| compound | space group | system | functional | remark | result |
|---|---|---|---|---|---|
| RbSr2O6At | R-3 | - | r2SCAN+D3(BJ)-ATM | - | softest optical mode frequency at q = 0 (negative if unstable) 86.92 cm^-1; average high-frequency dielectric constant 3.271; isotropically averaged refractive index n(λ → ∞) 1.809; optical birefringence (extraordinary minus ordinary) 0.039 |
| VTiCN | R3m | 2.5 GPa | PBEsol | without LO-TO splitting | highest Γ-point phonon frequency 723 cm^-1 |
| yttrium rhodium germanide Y2Rh3Ge | R-3m | - | OFR2 | doubtful: it includes the strain energy of another functional's geometry | formation enthalpy -0.88 eV/atom |
| Ru-Al compound Ru3Al | Fm-3m | - | PBEsol | without LO-TO splitting | highest Γ-point phonon frequency 310 cm^-1 |